Task: estimate the r2SCAN+rVV10 result for a two-dimensional (2D) nanosheet of HfNbSnS6 (P312) (2 layers).
Answer: density of states within about 0.2 eV of the Fermi energy 0.233 states/eV per atom

Task: estimate the DFT (PBEsol) result for the (11-20) facet of ScHfN (P3m1) (8.0 Å film).
Answer: surface energy γ 2.04 J/m2

Q: What does DFT (r2SCAN) give for In at the Al position (In_Al) in V2Rh9Al (P4/mmm) (1 in 4)?
A: The density of states within about 0.4 eV of the Fermi energy is 0.763 states/eV per atom.

Task: estimate the rev-vdW-DF2 result for K at the Ba position (KBa) (14-fold site) in Ba3Ga2Al3 (P63/mmc) (1 in 12).
Answer: density of states within about 0.4 eV of the Fermi energy 0.481 states/eV per atom